{"formula": "rock salt barium telluride", "case": "+3.6% uniaxial strain along [001], other dimensions held", "xc": "MACE-MPA-0 (machine-learned potential)", "energy relative to the unstrained cell [meV/atom]": 11.33, "uniaxial stress, positive in tension [GPa]": 2.109}
{"formula": "Pb5SSe2Te2", "sg": "R3m, #160", "case": "+1.2% biaxial strain in the (0001) plane", "xc": "GFN1-xTB (tight binding)", "energy relative to the unstrained cell [meV/atom]": 1.756, "mean in-plane stress, positive in tension [GPa]": 0.865}
{"formula": "W2MoGeSi5", "sg": "Cm", "case": "+3% biaxial strain in the (100) plane, other dimensions held", "xc": "MACE-MPA-0 (machine-learned potential)", "energy relative to the unstrained cell [meV/atom]": 45.40, "mean in-plane stress, positive in tension [GPa]": 15.94}
{"formula": "Cd2HgSeTe2", "sg": "P3m1, #156", "case": "+1.5% biaxial strain in the (0001) plane", "xc": "r²SCAN", "energy relative to the unstrained cell [meV/atom]": 2.978, "mean in-plane stress, positive in tension [GPa]": 1.051}
{"formula": "HgBe3S2Se2", "sg": "Pmm2, #25", "case": "+2% biaxial strain in the (010) plane", "xc": "GGA-PBEsol", "energy relative to the unstrained cell [meV/atom]": 6.741, "mean in-plane stress, positive in tension [GPa]": 3.089}
{"formula": "Li3N-type sodium nitride", "case": "+2.25% shear strain between [0001] and [1-100]", "xc": "SevenNet-0 (machine-learned potential)", "energy relative to the unstrained cell [meV/atom]": 0.482, "shear stress [GPa]": 0.330}
{"formula": "HfTi5C3N3", "sg": "Pm", "case": "+4.5% shear strain between [001] and [010]", "xc": "PET-OMat-S (machine-learned potential)", "energy relative to the unstrained cell [meV/atom]": 11.59, "shear stress [GPa]": 8.051}
{"formula": "BiSb3Te6", "case": "nanosheet, +2% biaxial strain in its plane", "xc": "PET-OMat-S (machine-learned potential)", "energy relative to the unstrained cell [meV/atom]": 5.317, "mean in-plane stress, positive in tension [N/m]": 1.232}
{"formula": "Ga3AlN4", "sg": "P-43m, #215", "case": "+1% uniaxial strain along [111], other dimensions held", "xc": "GGA-PBEsol", "energy relative to the unstrained cell [meV/atom]": 1.317, "uniaxial stress, positive in tension [GPa]": 3.961}
{"formula": "WMo3", "sg": "P2/m, #10", "case": "+3% uniaxial strain along [100]", "xc": "EAM (force field)", "energy relative to the unstrained cell [meV/atom]": 13.06, "uniaxial stress, positive in tension [GPa]": 8.637}
{"formula": "MgZn2O3", "sg": "P3m1, #156", "case": "+1.5% biaxial strain in the (0001) plane, other dimensions held", "xc": "PET-MAD-S 1.6 (machine-learned potential)", "energy relative to the unstrained cell [meV/atom]": 5.363, "mean in-plane stress, positive in tension [GPa]": 4.686}
{"formula": "ferroelectric LN", "sg": "R3c, #161", "case": "+2.25% shear strain between [1-100] and [0001]", "xc": "PET-MAD-S 1.6 (machine-learned potential)", "energy relative to the unstrained cell [meV/atom]": 1.006, "shear stress [GPa]": 1.298}
{"formula": "CuAu-ordered GaAlN2", "sg": "P-4m2, #115", "case": "+1% biaxial strain in the (001) plane", "xc": "SCAN", "energy relative to the unstrained cell [meV/atom]": 1.747, "mean in-plane stress, positive in tension [GPa]": 2.752}
{"formula": "NbMnCoAl", "sg": "F-43m, #216", "case": "-1.5% biaxial strain in the (001) plane, other dimensions held", "xc": "MACE-MPA-0 (machine-learned potential)", "energy relative to the unstrained cell [meV/atom]": 8.010, "mean in-plane stress, positive in tension [GPa]": -6.768}
{"formula": "SnGe3O8", "sg": "Cmmm, #65", "case": "+2.4% uniaxial strain along [010], other dimensions held", "xc": "rigid-ion Morse (force field)", "energy relative to the unstrained cell [meV/atom]": 8.021, "uniaxial stress, positive in tension [GPa]": 10.31}
{"formula": "magnesia", "sg": "Fm-3m, #225", "case": "-1.2% biaxial strain in the (111) plane", "xc": "RPBE", "energy relative to the unstrained cell [meV/atom]": 3.279, "mean in-plane stress, positive in tension [GPa]": -4.465}